Computed values

compound & space group & functional & direction-averaged hole mass mh (harmonic mean) [m0] & maximum spin magnetic moment on a single atom [Bohr magnetons] \\
\hline
MnRh₂S₄ & Fd-3m, cubic & LDA & 1.417 & 3.933 \\